DFT results

Within MACE-MPA-0 (machine-learned potential), ZrRuAl in #63 is found to have a bulk modulus B of 142 GPa. SrPbSSe in R3m was studied in r2SCAN (remark: without LO-TO splitting), where its maximum zone-center phonon frequency (no LO-TO splitting) equals 205 cm^-1. Within BLYP, Pd₃FeCu₂ in #123 is found to have an average volume per atom of 14.6 Å3/atom. MgPt₅ in #65 was studied in HISS, where its average volume per atom equals 14.9 Å3/atom. Within optB86b-vdW, Be₄SO₃ in #38 (-2% biaxial strain in the (001) plane) is found to have an average volume per atom of 8.7 Å3/atom. Mg₆SeS₅ in #189 was studied in HSEsol, where its calculated direct gap Eg,dir equals 4.142 eV. Within HSE06, Mn₅S₄Se in #8 (remark: not the ground state) is found to have a calculated energy band gap of 1.92 eV. Within vdW-DF-cx, MoSnSSe₃ in #156 is found to have a calculated energy band gap of 0.00 eV. MgCdS₂ in #160 (+1% uniaxial strain along [0001]) was studied in LDA, where its elastic strain energy equals 0.439 meV/atom and its uniaxial normal stress (compression negative) equals 0.726 GPa. In₂GeSTe₂ in #42 was studied in PBEsol, where its calculated energy band gap equals 0.00 eV. Within PBEsol, GaGeIO₆ in #149 is found to have an elastic Debye temperature θD of 408.9 K. Within DD-r²SCANH, RbY₂TlSe₄ in #187 is found to have a calculated energy band gap of 2.85 eV. Within r2SCAN, Mg₃Zn₃S₂Se₄ in #8 is found to have a static εr of 7.9. Within PBEsol, Au₃NbSe₃Te in #160 is found to have an elastic modulus C13 of 24.87 GPa, an elastic modulus C33 of 48.10 GPa, an elastic modulus C44 of 21.58 GPa, a Poisson's ratio (Hill) of 0.274, a longitudinal acoustic velocity (polycrystalline average) of 2.747 km/s and a polycrystalline transverse sound velocity of 1.533 km/s. Be₂HgZnSe₄ in #8 was studied in MACE-MPA-0 (machine-learned potential) (remark: without LO-TO splitting), where its maximum zone-center phonon frequency (no LO-TO splitting) equals 495 cm^-1. Within r2SCAN, D019 WCo₃ in #194 (-1% uniaxial strain along [0001]) is found to have a mean transverse strain ε_trans of 0.182 %.